Computed values

At the ωB97X-D3(BJ) level, the TS of the ligand exchange IrCl(CO)3(g) + Zn(C2H5)2(g) → Ir(C2H5)(CO)3(g) + Zn(C2H5)Cl(g) (along the singlet reaction coordinate) shows a Ir-Cl distance (breaking bond) of 2.36 Å, a Ir-Cl Mayer bond order (breaking bond) of 0.63, a Zn-C distance (breaking bond) of 2.00 Å, a Zn-C Mayer bond order (breaking bond) of 0.90, a Ir-C distance (forming bond) of 3.04 Å and a Ir-C Mayer bond order (forming bond) of 0.07.
At the ωB97X-D3(BJ) level, the gas-phase insertion IrCl(CO)3 + SiCl2 → Ir(SiCl3)(CO)3 shows a Ir-Cl distance (reacting bond in the first reactant) of 2.33 Å, a Ir-Cl Mayer bond order (reacting bond in the first reactant) of 0.75 and a Hirshfeld charge on the Ir in the first reactant of 0.00 e.
At the ωB97X-D3(BJ) level, gaseous IrCl(OH) (name: chloro(hydroxo)iridium) shows a Ir-Cl distance of 2.193 Å, a Ir-O distance of 1.876 Å and a Cl-Ir-O angle of 174 degrees.